Computed values

phonons alone in PBEsol, at 300 K gives Ti2H3 in No. 115 an electron mean free path λ (300 K) of 4.7 nm.
PBE linear response, mean field predicts that VMnCo3Al in No. 156 (transition: Curie) has a linear-response mean-field estimate of the Curie point of 1128 K.